DFT results

Within DFT-r2SCAN, Ba2ZnN2 [I4/mmm, No. 139] is found to have a density of 5.43 g/cm3, an E_hull (compound itself excluded from the hull) of -68 meV per atom and an E_coh per atom of 3.64 eV/atom.